DFT results

Within HSE06 hybrid DFT, rhombohedral KRhSe2 [R3m] (+3% biaxial strain in the (0001) plane) is found to have a calculated smallest direct gap of 1.753 eV, an energy relative to the unstrained cell of 17.03 meV/atom and a mean in-plane stress, positive in tension of 3.852 GPa. Within DFT (PBEsol), Sr2PdZnN [P4/mmm] is found to have a formation energy of -0.42 eV/atom. Within r²SCAN+rVV10, orthorhombic Y2Co2In [Immm] is found to have a magnetic moment of 0.39 μB/atom. Ac2Lu2Te5S [Cm] was studied in r²SCAN+D3(BJ)-ATM, where its hole mass (harmonic mean over directions) equals 0.414 m_e and its energy of mixing from AcLuS3 and AcLuTe3 in the Cmcm structure equals 52.61 meV/atom. Within r2SCAN meta-GGA, orthorhombic Ni2TaAl3 [Cmmm] is found to have a density of 7.728 g/cm³, a mean distance to the nearest neighbour of 2.590 Å, a lattice constant a of 3.843 Å, a lattice constant b of 11.51 Å, a lattice constant c of 3.685 Å and a mean distance from the Ni site to its 12 nearest neighbours of 2.662 Å. MgPtIn [F-43m] was studied in DFT-LDA, where its bulk modulus equals 101 GPa. Within PBEsol+SOC, Sm2Rh6BC [Fm-3m] is found to have a magnetic moment of 0.98 μB/atom. Within LAK, cubic RbCsO [F-43m] is found to have a volume of 29.1 Å³/atom. Within DFT (PBEsol), monoclinic Na2LaBiTe4 [P2/m] (remark: doubtful) is found to have a hole mass (harmonic mean over directions) of 0.380 m_e. rhombohedral ordered In0.5Al0.5P0.25As0.75 [R3m] was studied in r2SCAN meta-GGA, where its volume equals 24.9 Å³/atom. tetragonal SrZrCu2 [P4/mmm] was studied in vdW-DF2, where its volume equals 22.8 Å³/atom. trigonal ordered Hf0.5Ti1.5Al [P-3m1] was studied in DFT (PBEsol), where its formation energy equals -0.32 eV/atom. Within r²SCAN+D3(BJ), monoclinic TiPt2S3Se3 [Cm] (remark: without LO-TO splitting) is found to have a highest zone-center phonon of 398 cm-1. Within HSE06 hybrid DFT, monoclinic Cu3ScAl2O6 [C2/m] (remark: doubtful: it includes the strain energy of another functional's geometry) is found to have an energy of mixing from CuAlO2 and CuScO2 in the R-3m structure of 35.45 meV/atom. Within SevenNet-0 (machine-learned potential), orthorhombic TaNbNi [Ima2] is found to have a bulk modulus of 210 GPa. Within r2SCAN meta-GGA, orthorhombic In2Ga2NSb3 [Pmm2] is found to have a formation energy of 0.00 eV/atom.